Calculated properties

Within MACE-MPA-0 (machine-learned potential), GaAlInB2N5 in Cm is found to have a formation energy from the elements of -0.54 eV per atom.